## NH adsorbed on bare α-Al2O3(0001), coverage 0.73 per nm², intact
r2SCAN+rVV10 results
deformation energy of the surface: 0.73 eV
deformation energy of the adsorbate: 0.01 eV
interaction energy of the deformed adsorbate and surface: -2.38 eV
nonlocal dispersion term of the adsorption energy: -0.12 eV
zero-point energy change on adsorption: 0.21 eV
highest harmonic wavenumber of the adsorbate: 3417 cm-1

## SiH<sub>4</sub> on α-quartz SiO<sub>2</sub>(0001) with 9.7 geminal silanols per nm², molecularly adsorbed at 0.70 per nm²
r2SCAN+rVV10 results
deformation energy of the surface: 0.00 eV
deformation energy of the adsorbate: 0.00 eV
interaction energy of the deformed adsorbate and surface: -0.21 eV
nonlocal dispersion term of the adsorption energy: -0.12 eV
zero-point energy change on adsorption: 0.03 eV
highest harmonic wavenumber of the adsorbate: 2247 cm-1

## PH<sub>3</sub> bound to hydroxylated bixbyite-phase In<sub>2</sub>O<sub>3</sub>(111), areal density of bridging OH 3.4/nm², molecularly adsorbed at 0.56 per nm²
r2SCAN+rVV10 results
deformation energy of the surface: 0.10 eV
deformation energy of the adsorbate: 0.05 eV
interaction energy of the deformed adsorbate and surface: -0.79 eV
nonlocal dispersion term of the adsorption energy: -0.19 eV
zero-point energy change on adsorption: 0.08 eV
highest harmonic wavenumber of the adsorbate: 2481 cm-1

## hexafluoroacetylacetone (enol) adsorbed on chlorinated monoclinic HfO2(-111), with 2.3 terminal Cl and 6.9 bridging Cl per nm², coverage 0.76 per nm², intact
r2SCAN+rVV10 results
deformation energy of the surface: 0.00 eV
deformation energy of the adsorbate: 0.01 eV
interaction energy of the deformed adsorbate and surface: -0.59 eV
nonlocal dispersion term of the adsorption energy: -0.43 eV

## Si(nPr)(OMe)3 adsorbed on hydroxylated anatase TiO2(001), with 4.7 terminal OH per nm², molecularly adsorbed at 0.78 per nm²
r2SCAN+rVV10 results
remark: the real surface's reconstruction is left out
deformation energy of the surface: 1.63 eV
deformation energy of the adsorbate: 3.15 eV
interaction energy of the deformed adsorbate and surface: -6.51 eV
nonlocal dispersion term of the adsorption energy: -0.81 eV

## AlEt3 adsorbed on TiN(111), with a full layer of O in the places of the next N, coverage 1.08 per nm², intact
r2SCAN+rVV10 results
remark: an idealized termination; a bond of the surface opens
deformation energy of the surface: 1.70 eV
deformation energy of the adsorbate: 1.58 eV
interaction energy of the deformed adsorbate and surface: -4.49 eV
nonlocal dispersion term of the adsorption energy: -0.56 eV

## CO<sub>2</sub> on θ = 0.25 ML O (fcc hollows, 2×2) on Ir(111), molecularly adsorbed at 0.98 per nm²
r2SCAN+rVV10 results
deformation energy of the surface: 0.01 eV
deformation energy of the adsorbate: 0.00 eV
interaction energy of the deformed adsorbate and surface: -0.36 eV
nonlocal dispersion term of the adsorption energy: -0.21 eV
zero-point energy change on adsorption: 0.01 eV
highest harmonic wavenumber of the adsorbate: 2383 cm-1

## iPrNH2 adsorbed on bare Cu(111), molecularly adsorbed at 1.14 per nm²
r2SCAN+rVV10 results
deformation energy of the surface: 0.08 eV
deformation energy of the adsorbate: 0.05 eV
interaction energy of the deformed adsorbate and surface: -1.21 eV
nonlocal dispersion term of the adsorption energy: -0.35 eV

## Mo(NMe2)4 adsorbed on Si0.5Ge0.5(100)-(2×1), with one H on each dimer atom, molecularly adsorbed at 0.82 per nm²
r2SCAN+rVV10 results
remark: the gap nearly closes, so it's sensitive to the cell and method; one random arrangement of the alloy
deformation energy of the surface: 0.01 eV
deformation energy of the adsorbate: 0.02 eV
interaction energy of the deformed adsorbate and surface: -0.74 eV
nonlocal dispersion term of the adsorption energy: -0.57 eV

## atomic O adsorbed on hydroxylated MgO(111), with 13.1 bridging OH per nm², surface concentration 1.09E14 cm-2
r2SCAN+rVV10 results
remark: at best metastable, as a reacted form is lower in r2SCAN+rVV10
deformation energy of the surface: 0.69 eV
interaction energy of the deformed adsorbate and surface: -1.59 eV
nonlocal dispersion term of the adsorption energy: -0.08 eV
zero-point energy change on adsorption: 0.07 eV
highest harmonic wavenumber of the adsorbate: 807 cm-1

## N<sub>2</sub>O adsorbed on Si(100)-(2×1) with one OH and one H per dimer, all OH on the same side of the row, molecularly adsorbed at 0.85 per nm²
r2SCAN+rVV10 results
remark: at best metastable, as a reacted form is lower in r2SCAN+rVV10
deformation energy of the surface: 0.06 eV
deformation energy of the adsorbate: 0.00 eV
interaction energy of the deformed adsorbate and surface: -0.33 eV
nonlocal dispersion term of the adsorption energy: -0.13 eV
zero-point energy change on adsorption: 0.02 eV
highest harmonic wavenumber of the adsorbate: 2362 cm-1

## Sn(NMe2)4 adsorbed on bare RuAl(110), molecularly adsorbed at 1.00 per nm²
r2SCAN+rVV10 results
remark: partly dissociated, with a bond stretched by over 18%; at best metastable, as a reacted form is lower in r2SCAN+rVV10
deformation energy of the surface: 0.68 eV
deformation energy of the adsorbate: 3.08 eV
interaction energy of the deformed adsorbate and surface: -7.06 eV
nonlocal dispersion term of the adsorption energy: -1.27 eV

## Hf(OtBu)4 adsorbed on hydroxylated monoclinic ZrO2(-111), with 4.5 bridging OH per nm², molecularly adsorbed at 0.56 per nm²
r2SCAN+rVV10 results
remark: a bond of the surface opens
deformation energy of the surface: 1.74 eV
deformation energy of the adsorbate: 3.20 eV
interaction energy of the deformed adsorbate and surface: -7.76 eV
nonlocal dispersion term of the adsorption energy: -1.41 eV

## (3-dimethylaminopropyl)dimethylindium adsorbed on bare β-Ga2O3(010), molecularly adsorbed at 0.73 per nm²
r2SCAN+rVV10 results
remark: partly dissociated, with a bond stretched by over 18%; the surface is metastable, as it has a lower form; at best metastable, as a reacted form is lower in r2SCAN+rVV10
deformation energy of the surface: 1.33 eV
deformation energy of the adsorbate: 3.51 eV
interaction energy of the deformed adsorbate and surface: -8.15 eV
nonlocal dispersion term of the adsorption energy: -0.73 eV

## InEt3 adsorbed on hydroxylated wurtzite ZnO(10-10), with 3.0 terminal OH, 3.0 bridging OH and 3.0 H2O per nm², molecularly adsorbed at 0.75 per nm²
r2SCAN+rVV10 results
deformation energy of the surface: 0.42 eV
deformation energy of the adsorbate: 0.18 eV
interaction energy of the deformed adsorbate and surface: -1.87 eV
nonlocal dispersion term of the adsorption energy: -0.59 eV

## acetylacetone (enol) adsorbed on hydroxylated hexagonal La2O3(0001), with 10.0 OH per nm², molecularly adsorbed at 0.83 per nm²
r2SCAN+rVV10 results
remark: one of several forms of this termination; the surface is metastable, as it has a lower form; at best metastable, as a reacted form is lower in r2SCAN+rVV10; a bond of the surface opens
deformation energy of the surface: 2.12 eV
deformation energy of the adsorbate: 2.43 eV
interaction energy of the deformed adsorbate and surface: -5.72 eV
nonlocal dispersion term of the adsorption energy: -0.58 eV

## Hf(NMe2)4 adsorbed on bare β-Mo2N(001), coverage 0.69 per nm², intact
r2SCAN+rVV10 results
remark: the surface is metastable, as it has a lower form
deformation energy of the surface: 0.68 eV
deformation energy of the adsorbate: 1.93 eV
interaction energy of the deformed adsorbate and surface: -6.71 eV
nonlocal dispersion term of the adsorption energy: -1.39 eV

## Ru(EtCp)2 adsorbed on β-Si3N4(0001) with 6.0 OH and 6.0 NH per nm², molecularly adsorbed at 0.67 per nm²
r2SCAN+rVV10 results
remark: the surface is metastable, as it has a lower form
deformation energy of the surface: 0.17 eV
deformation energy of the adsorbate: 0.06 eV
interaction energy of the deformed adsorbate and surface: -1.07 eV
nonlocal dispersion term of the adsorption energy: -0.58 eV